First-principles data

lone Ru atom adsorbed on Pt(111) with both in-plane lattice constants expanded by 3% / PBEsol / closest Pt separation at the energetically most favourable adsorption site 2.38 Å / adatom height at the lowest-energy site, relative to the outermost atom of the clean surface 1.44 Å / net Bader charge at the lowest-energy adsorption site 0.40 e / adatom spin moment magnitude (Hirshfeld) at the preferred adsorption site 1.58 μB / energy of the hcp hollow relative to the fcc hollow 0.191 eV